Within r²SCAN, GaB2P3 [P3m1] is found to have a formation energy of -0.26 eV per atom.
Within PET-MAD-S 1.6 (machine-learned potential), Zn2SnGeN4 [I-4] is found to have a formation energy of -0.24 eV per atom.